Computed values

Ni2 Pt2 Rh5 (C2/m) was studied in r2SCAN, where its product of resistivity and electron mean free path along the least favourable axis equals 9.60 ×10⁻¹⁶ Ω m² and its spin polarization P of the electric current equals -24 %. Ba1 Ge3 (I4/mmm) was studied in r2SCAN, where its product of resistivity and electron mean free path along the least favourable axis equals 59.2 ×10⁻¹⁶ Ω m².